Simulation summary

Q: What does DFT-PBEsol give for ZnMoO4 in P21/c?
A: The formation energy is -1.8 eV per atom.
In experiments on ZnMoO4 (P-1), the formation enthalpy is -1139.7 kJ/mol.

Q: What does DFT-HSE06 give for VMo2S4 in C2/m (remark: not the ground state)?
A: The formation energy is -1.0 eV per atom.

Task: estimate the PET-MAD-S 1.6 (machine-learned potential) result for ordered CdS0.25Se0.5Te0.25 in R3m.
Answer: formation energy -0.6 eV per atom

Q: What does DFT-HSE06 give for Zn2OS in Pmmn?
A: The formation energy is -1.0 eV per atom.

Task: estimate the vdW-DF-cx result for Nb4Ag3 in P6/mmm (remark: doubtful: it includes the strain energy of another functional's geometry).
Answer: formation energy 0.3 eV per atom

Q: What does DFT-HSE06 give for ScInNb2S8 in P2?
A: The formation energy is -1.0 eV per atom.

Q: What does DFT-r2SCAN give for TlSbF6 in R-3?
A: The formation energy is -2.5 eV per atom.

Task: estimate the r²SCAN+D3(BJ) result for TaBrCl in P3m1 (remark: doubtful: the cells may be in different spin or electronic states, so their differences needn't come from the stated change).
Answer: formation energy -0.9 eV per atom